Computed values

Crystal & Space group & Case & Method & Remark & Result \\
\hline
CdI2-type magnesium iodide & #164 & sheet, 2L & LDA (VWN) & - & hole mass (harmonic mean over directions) 0.674 m_e \\
S1 Se3 Sn2 & #7 & sheet, 2L & rev-vdW-DF2 & - & hole mass (harmonic mean over directions) 0.381 m_e \\
Al1 Ga2 In1 O6 & #146 & - & PBEsol & doubtful & hole mass (harmonic mean over directions) 1.504 m_e \\
Ba2CaMoO6 & Fm-3m & - & r2SCAN & doubtful & hole mass (harmonic mean over directions) 1.869 m_e \\
Ca1 F8 Mg1 Sr2 & #139 & - & PBEsol & - & hole mass (harmonic mean over directions) 2.207 m_e; highest zone-centre vibration of the computed cell 393.2 cm⁻¹ \\
Li4MgZnSiGeO8 & Pm & - & vdW-DF & doubtful & hole mass (harmonic mean over directions) 3.106 m_e \\
HfGe2Si3N8 & Cm & - & PBEsol & - & hole mass (harmonic mean over directions) 0.633 m_e \\
3R-gallium selenide & - & sheet, 3L & PBE+D3 & - & hole mass (harmonic mean over directions) 2.948 m_e \\
Ca1 Cd1 F4 & #59 & - & PBE & doubtful & hole mass (harmonic mean over directions) 2.916 m_e \\
Al1 Ca1 Ga3 O7 & #1 & - & PBE & doubtful & hole mass (harmonic mean over directions) 1.790 m_e \\
B1 O1 P1 S3 & #1 & - & PBEsol & doubtful & hole mass (harmonic mean over directions) 0.983 m_e \\
C12 Ge1 Pb2 Si9 & #156 & - & LDA & - & hole mass (harmonic mean over directions) 0.618 m_e \\
In2GaAl2As5 & R3m & - & AM05 & - & hole mass (harmonic mean over directions) 0.107 m_e \\
Li2TaNbO6 & Fm-3m & - & MS2 & doubtful & hole mass (harmonic mean over directions) 1.619 m_e \\
Br2 Nb1 Se2 & #2 & sheet, number of layers: 1 & PBE+D3(BJ) & doubtful & hole mass (harmonic mean over directions) 3.223 m_e \\
La2ScAlO6 & R-3 & - & PBEsol & doubtful & hole mass (harmonic mean over directions) 0.996 m_e \\
BaCd2CTe & P3m1 & - & r2SCAN & doubtful: the gap is so narrow that the bands may be inverted & hole mass (harmonic mean over directions) 0.117 m_e \\
Ga5AlN6 & Cm & - & PBEsol & - & hole mass (harmonic mean over directions) 0.469 m_e \\
Mo1 S6 W2 & #8 & - & SCAN & - & hole mass (harmonic mean over directions) 0.803 m_e \\
CdSnS2 & R3m & sheet, 2 layers & PBE+D3 & - & hole mass (harmonic mean over directions) 0.279 m_e \\
Ca2ZnCdO4 & P-42m & - & vdW-DF2 & doubtful & hole mass (harmonic mean over directions) 2.598 m_e \\
Al1 In1 N4 Sc2 & #156 & - & PBE & - & hole mass (harmonic mean over directions) 0.602 m_e \\
Mg1 Se2 Zn1 & #186 & - & PBEsol & - & hole mass (harmonic mean over directions) 0.330 m_e \\
Hf5 N8 Si1 & #166 & - & PBEsol & doubtful & hole mass (harmonic mean over directions) 0.599 m_e \\
Bi4Sb2Te7S2 & - & sheet & PBEsol & - & hole mass (harmonic mean over directions) 0.258 m_e; energy of mixing from Bi4Sb2Te9 and Bi4Sb2S9 as such sheets 16.64 meV/atom \\
PbAl2SnO6 & R3 & - & r2SCAN & - & hole mass (harmonic mean over directions) 1.825 m_e \\
2H-WSSe & P63mc & sheet, 3 layers & PBE+D3(BJ) & - & hole mass (harmonic mean over directions) 1.012 m_e \\
Na1 Nb1 S1 Se1 & #187 & - & PBE & doubtful & hole mass (harmonic mean over directions) 0.656 m_e \\
WMoO6 & Pmn21 & - & PBE & - & hole mass (harmonic mean over directions) 1.770 m_e \\
HgMg2ZnS2Te2 & P1 & - & PBEsol & doubtful: the gap is so narrow that the bands may be inverted & hole mass (harmonic mean over directions) 0.174 m_e \\
Al3 In1 O8 Zn2 & #8 & - & PBE & doubtful & hole mass (harmonic mean over directions) 2.026 m_e \\
Ca3 Mg1 Te8 & #148 & - & PBEsol & - & hole mass (harmonic mean over directions) 0.782 m_e; energy of mixing from MgTe2 and CaTe2 in the Pa-3 structure 1.722 meV/atom \\